polar o-ZrO2 with 6.25% of the cations replaced by Sc and 1.56% of the O sites left vacant as compensation, fully relaxed Zr30Sc2O63 supercell, one special quasi-random structure
functional: r2SCAN+rVV10
calculated density: 5.871 g cm⁻³
effective IR-active phonon frequency: 304 cm^-1

Ga-doped wurtzite Al0.67Sc0.33N with Ga on 8.33% of cation sites, (0001) epitaxial film, -1% biaxial strain, alloy modeled by one Al28Sc16Ga4N48 SQS
functional: r2SCAN+rVV10
calculated density: 3.648 g cm⁻³
effective polar phonon frequency (⊥ c): 613 cm^-1
effective frequency of polar phonons polarized along c: 509 cm^-1

Pt2Si (I4/mmm), randomly placed Pt atoms on Si sites, 6.1 per 100 lattice sites, or 18% of the Si sites
functional: DFT-PBEsol
remark: even the perfect host changes shape in PBEsol, so it may not keep this structure; a cell changed shape, which a film might not allow
theoretical density: 15.8 g cm⁻³
volume change relative to the perfect crystal with the same number of lattice sites (uncertainty at least 0.5 percentage points): 2.9 %

hexagonal wurtzite Zn0.67Mg0.33O with 2.08% anion-site Se doping, fully relaxed Zn32Mg16O47Se supercell, one special quasi-random structure
functional: r2SCAN+rVV10
calculated density: 4.825 g cm⁻³
effective polar phonon frequency (⊥ c): 435 cm^-1
effective frequency of polar phonons polarized along c: 400 cm^-1

tetragonal (P42/nmc) ZrO2 with Si on 3.12% of the cation sites and uncompensated vacancies on 3.12% of the O sites, stress-free, one quasi-random Zr31SiO62 cell
functional: r2SCAN+rVV10
calculated density: 6.009 g cm⁻³
effective IR-active phonon frequency: 236 cm^-1

solid Ir(C7H5O2)(CO)2 (C7H5O2 has SMILES O=c1cccccc1[O-]), molecular crystal, space group P21/c, 4 formula units per primitive cell, hypothetical packing copied from the Rh analogue
functional: rev-vdW-DF2
crystal density: 2.890 g cm⁻³
lattice parameter along the unique axis: 21.727 Å

titanium (P63/mmc), C atoms randomly occupying interstitial sites, concentration of 3.1 per 100 host sites
functional: DFT-PBEsol
theoretical density: 4.73 g cm⁻³
volume change relative to the perfect crystal with the same number of lattice sites (uncertainty at least 0.5 percentage points): 1.3 %

polar orthorhombic (Pca21) Hf0.5Zr0.5O2, (111) film at 0% biaxial strain, one quasi-random Hf16Zr16O64 cell
functional: r2SCAN+rVV10
calculated density: 8.271 g cm⁻³
effective IR-active phonon frequency: 310 cm^-1

polar orthorhombic (Pca21) Hf0.5Zr0.5O2 with Ba on 6.25% of the cation sites and compensating vacancies on 3.12% of the O sites, (001) film at -2% biaxial strain, one quasi-random Hf15Zr15Ba2O62 cell
functional: r2SCAN+rVV10
calculated density: 8.294 g cm⁻³
effective IR-active phonon frequency: 313 cm^-1

solid Cu2(C10H22N3)2 (C10H22N3 has SMILES CC(C)N=C([N-]C(C)C)NC(C)C), C2/c molecular crystal with 2 formula units in the primitive unit cell
functional: rev-vdW-DF2
crystal density: 1.320 g cm⁻³
lattice parameter along the unique axis: 5.857 Å

tetragonal (P42/nmc) Hf0.5Zr0.5O2 with uncompensated vacancies on 3.12% of the O sites, clamped to the polar phase's (001) plane at 0% biaxial strain, in its own lowest orientation, one quasi-random Hf16Zr16O62 cell
functional: r2SCAN+rVV10
calculated density: 8.240 g cm⁻³
effective IR-active phonon frequency: 168 cm^-1

tetragonal polymorph of HfO2 (P42/nmc) with silicon replacing 6.25% of the host cations, epitaxially strained to the (111) plane of the polar phase at -2% biaxial strain, in its own lowest-energy orientation, single Hf30Si2O64 SQS
functional: r2SCAN+rVV10
remark: the tetragonal cell is distorted, and is tetragonal only on average
calculated density: 10.077 g cm⁻³
effective IR-active phonon frequency: 271 cm^-1

monoclinic (P21/c) ZrO2 with Ti on 12.5% of the cation sites, stress-free, one quasi-random Zr28Ti4O64 cell
functional: r2SCAN+rVV10
calculated density: 5.698 g cm⁻³
effective IR-active phonon frequency: 335 cm^-1

polar orthorhombic (Pca21) ZrO2 with Ce on 6.25% of the cation sites, (111) epitaxial film, +1% biaxial strain, alloy modeled by one Zr30Ce2O64 SQS
functional: r2SCAN+rVV10
calculated density: 6.027 g cm⁻³
effective IR-active phonon frequency: 288 cm^-1

tetragonal (P42/nmc) Hf0.5Zr0.5O2 with Er on 12.5% of the cation sites and compensating vacancies on 3.12% of the O sites, stress-free, one quasi-random Hf14Zr14Er4O62 cell
functional: r2SCAN+rVV10
calculated density: 8.411 g cm⁻³
effective IR-active phonon frequency: 249 cm^-1

NiSi2 (Fm-3m), randomly placed Ge atoms on Si sites, 2.9 per 100 lattice sites, or 4% of the Si sites
functional: DFT-PBEsol
theoretical density: 4.99 g cm⁻³
volume change relative to the perfect crystal with the same number of lattice sites (uncertainty at least 0.5 percentage points): 0.8 %

Nb2I10 in the solid state, P-1 phase, molecular solid, 1 formula unit in each primitive cell
functional: rev-vdW-DF2
crystal density: 5.324 g cm⁻³

ZrO2:(La,Ta) in the polar Pca2₁ phase, on 6.25% and 6.25% of cation sites respectively, (001) epitaxial film, +2% biaxial strain, alloy modeled by one Zr28La2Ta2O64 SQS
functional: r2SCAN+rVV10
calculated density: 6.171 g cm⁻³
effective IR-active phonon frequency: 266 cm^-1

polar o-Hf0.5Zr0.5O2 with 6.25% of the cations replaced by Gd and 1.56% of the O sites left vacant as compensation, (111) epitaxial film, -3% biaxial strain, alloy modeled by one Hf15Zr15Gd2O63 SQS
functional: r2SCAN+rVV10
calculated density: 8.471 g cm⁻³
effective IR-active phonon frequency: 308 cm^-1

tetragonal (P42/nmc) ZrO2 with Ba on 3.12% of the cation sites and compensating vacancies on 1.56% of the O sites, clamped to the polar phase's (111) plane at -2% biaxial strain, in its own lowest orientation, one quasi-random Zr31BaO63 cell
functional: r2SCAN+rVV10
remark: the tetragonal cell is distorted, and is tetragonal only on average
calculated density: 6.070 g cm⁻³
effective IR-active phonon frequency: 238 cm^-1

monoclinic (P21/c) Hf0.5Zr0.5O2 with Cr on 18.8% of the cation sites and compensating vacancies on 4.69% of the O sites, stress-free, one quasi-random Hf13Zr13Cr6O61 cell
functional: r2SCAN+rVV10
remark: the atoms moved further after the cell was relaxed, which leaves some stress
calculated density: 7.356 g cm⁻³
effective IR-active phonon frequency: 343 cm^-1

wurtzite-structure GaN, (0001) film, equibiaxial strain +1% (tensile positive)
functional: r2SCAN+rVV10
calculated density: 6.057 g cm⁻³
effective polar phonon frequency (⊥ c): 542 cm^-1
effective frequency of polar phonons polarized along c: 525 cm^-1

monoclinic P21/c HfO2 with 6.25% cation-site La doping and 1.56% of O sites vacant for charge compensation, epitaxially strained to the (001) plane of the polar phase at +3% biaxial strain, in its own lowest-energy orientation, single Hf30La2O63 SQS
functional: r2SCAN+rVV10
calculated density: 9.711 g cm⁻³
effective IR-active phonon frequency: 319 cm^-1

solid Al2(C5H8N3)2(Me)4 (C5H8N3 has SMILES C1CN2CC[N-]C2=N1), molecular crystal, SG P-1, 2 f.u./primitive cell, disordered structure treated as ordered
functional: rev-vdW-DF2
crystal density: 1.284 g cm⁻³